Simulation summary

compound & symmetry & system & functional & remark & result \\
\hline
Gd₂Te₃ (gadolinium(III) telluride) & Pnma & (001) face, 11.6 Å film & HISS & - & magnetization M 2.80 μB/atom \\
Rb2NiBr4Cl2 & I4/mmm & - & PBEsol & - & C33 22.59 GPa; C44 8.78 GPa; VRH Poisson's ratio 0.290; isotropic aggregate V_P 2.382 km/s; polycrystalline transverse sound velocity 1.295 km/s; elastic Debye temperature θ_D 141.9 K \\
orthorhombic zinc silicon nitride & - & Bi atom occupying a Zn lattice site, 1 in 8 & GAM & - & total spin moment m_s of the cell 1 Bohr magnetons; maximum local spin moment 0.325 Bohr magnetons \\
LuAlO₃ (LuAP) & Imma & neutral interstitial Li atom, 40-atom cell & r²SCAN & - & greatest distance moved by any host atom 0.446 Å \\
RbBe₄As₃ & P4/mmm & neutral Be-site vacancy, 32-atom cell & HSE06 & - & computed gap between the highest occupied and lowest unoccupied levels 0.000 eV \\
Y2CuGa & P4/mmm & Hg substituting for Ga, 1 in 8 & optB88-vdW & - & density of states within about 0.4 eV of the Fermi energy 0.775 states/eV per atom \\
SrMg₆Zn₄ & P6̄m2 & Pb atom occupying a Mg lattice site (12-fold site), 1 in 18 & optPBE-vdW & doubtful: it includes the strain energy of another functional's geometry & ΔE_sub 0.19 eV \\
VTaO₄ & I4₁md & - & r²SCAN & - & cell parameter a 6.613 Å; unit cell dimension c 6.057 Å \\